Li2BaMgAsPO8 (space group P3); PBEsol+D3; energy relative to the composition-weighted average of Li₂BaMgP₂O₈ and Li₂BaMgAs₂O₈ in their P-3 forms 6.295 meV per atom
AlGaNAs (space group #160), neutral As vacancy, 28-atom cell; DFT-PBEsol; mean outward relaxation of the nearest neighbours around the defect -0.211 angstrom; largest atomic shift in the host crystal 0.477 angstrom
Sn3Ge5 (space group P3m1), In substituting for Sn (site 2 of 6), 16.7% In; DFT-PBE; length of lattice vector a 4.296 angstrom; cell length c 28.39 angstrom; mean distance between the dopant and its 4 nearest neighbours 2.670 angstrom; ΔV_atom/V_atom -0.088 %
BiSbTe₃, freestanding sheet; DFT-PBE; conduction band minimum below the vacuum level 4.43 eV